Crystal; System; Method; Remark; Initial-state energy relative to the isolated neutral dangling bond and gas-phase HCl [eV]; Relative energy of the final state (zero: separated neutral dangling bond and HCl gas molecule) [eV]
silicon dangling bond with two Si neighbors and one O neighbor, near the interface between Si(001) and Al2O3; 0.6 Å into the Si from interface 2, the lower (001) face of Si against Al2O3, total charge 0, reaction: Si• + HCl → Si-Cl + H; LC-ωPBE; "one path at one site in one model; the released atom ends up bonded, not free; an end point may not be fully relaxed; not checked against measurements"; 1.01; -0.37